We ran DFT-r2SCAN on VTiCrSe4 in P1 and found that its density of states within about 0.4 eV of the Fermi energy is 0.397 states/eV per atom, its spin polarization around the Fermi energy is 78.88 % and its largest local spin magnetic moment μ_spin is 3.230 Bohr magnetons.
When Sc5AsSe4 in Immm is calculated with DFT-PBEsol, the density of states within about 0.4 eV of the Fermi energy is 0.534 states/eV per atom.
When a neutral Sr vacancy in SrAgIn2 in Cmcm (32-atom cell) is calculated with DFT-PBEsol, the density of states within about 0.4 eV of the Fermi energy is 0.415 states/eV per atom.
When Pt2Co3Fe2 in C2/m is calculated with HISS, the density of states within about 0.4 eV of the Fermi energy is 0.265 states/eV per atom, the spin polarization around the Fermi energy is -14.31 % and the largest local spin magnetic moment μ_spin is 3.452 Bohr magnetons.
We ran MGGAC on a neutral Mg vacancy in Mg2Pt3Pd8 in P-1 (26-atom cell) and found that its density of states within about 0.4 eV of the Fermi energy is 1.112 states/eV per atom.
When substitutional N on the S site in Hf2CS in R3m (6.25% N substitution) is calculated with OFR2, the density of states within about 0.4 eV of the Fermi energy is 0.112 states/eV per atom.
When SrMgZn in P-6m2 is calculated with MS1, the density of states within about 0.4 eV of the Fermi energy is 0.714 states/eV per atom.
We ran DFT-PBEsol on Cu2Sb-type manganese aluminum germanide and found that its density of states within about 0.4 eV of the Fermi energy is 0.566 states/eV per atom, its spin polarization around the Fermi energy is -40.08 % and its largest local spin magnetic moment μ_spin is 1.764 Bohr magnetons. As measured, MnAlGe (P4/nmm) has an ordered moment of 1.7 μB (Cu2Sb type, for Mn, M(I) site).
We ran DFT-PBEsol on Nb substituting for V in VCr3 in P4/mmm (1 in 8) and found that its density of states within about 0.4 eV of the Fermi energy is 0.626 states/eV per atom.
When substitutional Cu on the Mg site in InAuMg2 in P4/mmm (1 in every 16 substituted) is calculated with DFT-HSE06, the density of states within about 0.4 eV of the Fermi energy is 0.299 states/eV per atom.
We ran r²SCAN+SOC on substitutional Ca on the Sr site (12-fold site) in Sr3Ba11 in C2/m (1 in every 6 substituted) and found that its density of states within about 0.4 eV of the Fermi energy is 1.720 states/eV per atom.
When Mo5Ti2Ta in P42/mmc is calculated with MS1, the density of states within about 0.4 eV of the Fermi energy is 1.004 states/eV per atom.
When a neutral N vacancy defect (next to 3 Hf, 1 Sc and 2 Zr) in ZrHf2ScN4 in P2/m (32-atom supercell) is calculated with r²SCAN+SOC, the density of states within about 0.4 eV of the Fermi energy is 0.273 states/eV per atom.
When PtCo5Ir2Ru2 in C2/m is calculated with vdW-DF-C09, the density of states within about 0.4 eV of the Fermi energy is 1.408 states/eV per atom, the spin polarization around the Fermi energy is -10.08 % and the largest local spin magnetic moment μ_spin is 1.436 Bohr magnetons.
When AlNi6Te2 in Cm is calculated with DFT-r2SCAN, the density of states within about 0.4 eV of the Fermi energy is 0.719 states/eV per atom.
When a neutral Zr-on-Hf antisite in Hf3Zr3IrSb2 in P31m (27-atom cell) is calculated with r²SCAN+SOC, the density of states within about 0.4 eV of the Fermi energy is 0.680 states/eV per atom.
We ran WC on Sn2Ta in I4/mcm and found that its density of states within about 0.4 eV of the Fermi energy is 0.577 states/eV per atom.
We ran DFT-HSE06 on substitutional Al on the Ga site (4-fold site) in Ga4FeSr in Pmma (1 in every 16 substituted) and found that its density of states within about 0.4 eV of the Fermi energy is 0.291 states/eV per atom, its spin polarization around the Fermi energy is -19.37 % and its largest local spin magnetic moment μ_spin is 2.537 Bohr magnetons.
When YRu4Sn6 in I-42m is calculated with HISS, the density of states within about 0.4 eV of the Fermi energy is 0.432 states/eV per atom.
We ran DFT-PBEsol on Sc2LaO4 in I41/amd and found that its density of states within about 0.4 eV of the Fermi energy is 0.399 states/eV per atom.
We ran DFT-HSE06 on Al4CuIrRu2 in P4/mmm and found that its density of states within about 0.4 eV of the Fermi energy is 0.196 states/eV per atom.
We ran r²SCAN+rVV10 on substitutional Mn on the Ru site in FeRu2Ti3 in P4/mmm (25% Mn substitution) (remark: doubtful: the average over energy may be far from the value at the Fermi level itself, and can even change the other way) and found that its density of states within about 0.4 eV of the Fermi energy is 0.361 states/eV per atom.
We ran DFT (LDA) on substitutional Cd on the Ti site in C15 Co2Ti in Fd-3m (1 in every 8 substituted) and found that its density of states within about 0.4 eV of the Fermi energy is 1.421 states/eV per atom.
We ran DFT-PBEsol on a neutral Ni vacancy defect (site 1 of 4) in Al6CuNi4Rh in Amm2 (24-atom supercell) and found that its density of states within about 0.4 eV of the Fermi energy is 0.399 states/eV per atom.
When a neutral Si vacancy defect in Ir2Ca2GeSi in P4mm (24-atom supercell) is calculated with DFT-PBEsol, the density of states within about 0.4 eV of the Fermi energy is 0.523 states/eV per atom.
When a neutral Si vacancy defect (next to 3 Hf and 6 Pd) in PdHfSi in P31m (27-atom supercell) is calculated with WC (remark: doubtful: the average over energy may be far from the value at the Fermi level itself, and can even change the other way), the density of states within about 0.4 eV of the Fermi energy is 0.414 states/eV per atom.
When Au2Ca in Imma is calculated with DFT (LDA), the density of states within about 0.4 eV of the Fermi energy is 0.331 states/eV per atom.
We ran DFT-r2SCAN on substitutional Bi on the Sb site (site 1 of 2) in CoMnSb in Fm-3m (1 in every 8 substituted) and found that its density of states within about 0.4 eV of the Fermi energy is 0.422 states/eV per atom, its spin polarization around the Fermi energy is 20.43 %, its cell spin magnetic moment is 35.86 Bohr magnetons and its largest local spin magnetic moment μ_spin is 4.136 Bohr magnetons.
When a neutral Cu vacancy defect (site 3 of 5) in Cu10MgSr in Pmmm (24-atom supercell) is calculated with MS-PBEl, the density of states within about 0.4 eV of the Fermi energy is 0.333 states/eV per atom.
We ran OFR2 on a neutral Mg-on-Al antisite defect (site 2 of 4) in Al8LaMg3 in P3 (36-atom supercell) and found that its density of states within about 0.4 eV of the Fermi energy is 0.436 states/eV per atom.
When YIr2 in P63/mmc is calculated with DFT (LDA), the density of states within about 0.4 eV of the Fermi energy is 0.565 states/eV per atom.
When Sn substituting for As in Pt5GaAs in P4/mmm (1 in 4) is calculated with LDA (VWN), the density of states within about 0.4 eV of the Fermi energy is 0.323 states/eV per atom.